HfSnTi2O8 [#3] was studied in LDA, where its theoretical direct gap E_g,dir equals 3.115 eV.

Within r2SCAN, rock-salt potassium hydride is found to have a theoretical direct gap E_g,dir of 3.878 eV.

Within PBE+D3(BJ), ordered WSe1.5Te0.5 [#156] (P3m1 order with 6% unlike pairs) is found to have a length of lattice vector a of 3.333 Å, a c-axis length of 13.03 Å, a volumetric mass density of 9.699 g/cm3 and a nearest-neighbor distance averaged over all atoms of 2.570 Å.

Ru3Co [#44] (+1.5% uniaxial strain along [010]) was studied in PBE+rVV10L, where its theoretical energy band gap equals 0.0 eV.

Within PBEsol, SrAl2HfO6 [#123] is found to have a volumetric mass density of 6.967 g/cm3, a nearest-neighbor distance averaged over all atoms of 1.972 Å, a length of lattice vector a of 3.671 Å, a c-axis length of 7.358 Å and a mean distance d_avg of the 12 nearest atoms from the Hf site of 2.484 Å.

K2TaSbO6 [P4/mmm] (+3% uniaxial strain along [110]) was studied in r2SCAN, where its theoretical energy band gap equals 1.0 eV.

Zn4S3O [#8] (+2.4% biaxial strain in the (010) plane) was studied in HSE06@PBE, where its theoretical direct gap E_g,dir equals 1.572 eV.

RuZr2NbN4 [#65] was studied in PBE (remark: doubtful: it includes the strain energy of another functional's geometry), where its formation energy from the elements equals -0.9 eV/atom.